Simulation summary

Pt5Rh, (100) film, about 10 Å thick by TM → electronic density of states near the Fermi level (within about 0.2 eV) 1.778 states/eV per atom
Ba2F6Mg (P-3m1), (10-10) slab, 14.9 Å film by HSE12+SOC → electron affinity 0.46 eV
In3Sn (Pm-3m), (111) surface, 5.4 Å film by hybrid DFT (HSE06) → calculated band gap 0.00 eV [experimental value: bulk In3Sn (I4/mmm): band gap 0 eV (a metal, no gap)]
Pb6SSe3Te2 (C2) by DFT (r2SCAN) → V/N 30.8 Å3/atom